First-principles data

At the DFT (PBEsol) level, GaAl5P3As3 (space group Pmm2) (remark: doubtful) shows an electron band mass of 0.31 m_e. According to MACE-MPA-0 (machine-learned potential), Ba3MgO4 (space group Pmmm) has a lowest q = 0 optical phonon frequency ν_opt (minus sign if imaginary) of -255.6 cm⁻¹. At the BEEF-vdW level, CsLiGeF6 (space group P312) (-1.5% biaxial strain in the (0001) plane) shows an average volume per atom of 17 Å³/atom. At the DFT (r2SCAN) level, CdAt3 (space group C2) shows an average volume per atom of 48 Å³/atom. According to DFT (PBEsol), Cs2SrCdBi2 (space group P-4m2) (remark: without LO-TO splitting) has an ω_max(Γ) of 140 cm⁻¹. At the DFT (LDA) level, Al2C (space group P-3m1) (remark: without LO-TO splitting) shows an ω_max(Γ) of 611 cm⁻¹. At the DFT (r2SCAN) level, SrW2O6 (space group C2/m) (-1.5% biaxial strain in the (001) plane) shows a lowest q = 0 optical phonon frequency ν_opt (minus sign if imaginary) of 108.7 cm⁻¹. At the DFT (r2SCAN) level, FePtPdNi5 (space group P4/mmm) (remark: without LO-TO splitting) shows an ω_max(Γ) of 286 cm⁻¹. At the DFT (PBEsol) level, RbNa2Sc3Te6 (space group Cm) (remark: doubtful) shows an orientationally averaged electronic relative permittivity εr,∞ of 9.277 and a long-wavelength index of refraction (isotropic average) of 3.046. At the evGW0@PBEsol level, Y6TeO12 (space group R-3) shows a theoretical energy band gap of 5.3 eV. At the DFT (r2SCAN) level, VPdGeSi (space group Pmn21) shows a DOS near EF (about ±0.2 eV) of 0.720 states/eV per atom. According to PET-MAD-S 1.6 (machine-learned potential), ordered HgSe0.75Te0.25 (space group R3m) (remark: without LO-TO splitting) has an ω_max(Γ) of 174 cm⁻¹.